Calculated properties

The (102) face of Cu₃BeS₄ in I4̄2m, tetragonal (slab: large) was studied in r2SCAN, where its adsorption energy of O by r2SCAN equals 0.84 eV.
Within r2SCAN, the (110) surface of quadruple perovskite YCu3Fe4O12 in Im-3 is found to have an adsorption energy of O by r2SCAN of 2.74 eV, an adsorption energy of OOH by r2SCAN of 3.26 eV and an adsorption energy of O less that of OOH by r2SCAN of -0.52 eV.
Pd₆Si in Cmcm, orthorhombic was studied in r2SCAN (remark: +0.46 eV on another face), where its adsorption energy of O by r2SCAN equals 1.14 eV.
Within r2SCAN, the (11-20) surface of CaCuSb in P63/mmc (slab: large) is found to have an adsorption energy of O by r2SCAN of -0.44 eV.
The (001) face of HfMoN in P4/nmm, tetragonal was studied in r2SCAN, where its adsorption energy of O by r2SCAN equals 0.46 eV, its adsorption energy of N by r2SCAN equals 1.35 eV and its adsorption energy of N less that of O by r2SCAN equals 0.89 eV.
Within r2SCAN, the (100) surface of RhAs3 in Im-3 is found to have an adsorption energy of O by r2SCAN of 0.63 eV, an adsorption energy of C by r2SCAN of 3.43 eV and an adsorption energy of C less that of O by r2SCAN of 2.801 eV.
Within r2SCAN, the (101̄2) face of FeCo₄Al in P3m1, trigonal (slab: large) is found to have an adsorption energy of O by r2SCAN of -0.918 eV.
Within r2SCAN, the (0001) face of Fe₅Ge in P3̄m1, trigonal is found to have an adsorption energy of O by r2SCAN of -0.714 eV.